First-principles data

formula	symmetry	functional	result
Mo6V5Ta	Immm	r²SCAN	density of states at the Fermi level with spin-orbit coupling 0.64 per eV per atom
Au5Ag6Sb	Immm	r²SCAN	density of states at the Fermi level with spin-orbit coupling 0.27 per eV per atom
ZnPd9Hf2	P4/mmm	r²SCAN	density of states at the Fermi level with spin-orbit coupling 0.49 per eV per atom
Hf3CoS6	R-3	r²SCAN	density of states at the Fermi level with spin-orbit coupling 0.31 per eV per atom; cohesive energy per atom with spin-orbit coupling (SOC) 5.59 eV atom⁻¹
Zr2Sr2Sb2OF2	I4/mmm	r²SCAN	density of states at the Fermi level with spin-orbit coupling 0.11 per eV per atom
IrLaCaGe2	C2/m	r²SCAN	density of states at the Fermi level with spin-orbit coupling 0.57 per eV per atom
Pt5Fe	P4/mmm	r²SCAN	density of states at the Fermi level with spin-orbit coupling 1.08 per eV per atom; cohesive energy per atom with spin-orbit coupling (SOC) 5.19 eV atom⁻¹
Sn3Rh4Sc	I4/mmm	r²SCAN	density of states at the Fermi level with spin-orbit coupling 0.52 per eV per atom